Computed values

Formula & Symmetry & System & Functional & Lowest optical phonon at the zone centre (negative if imaginary) [cm⁻¹] \\
\hline
Mg3VO4 & P2/c & -2.4% biaxial strain in the (100) plane & PBEsol & 121.1 \\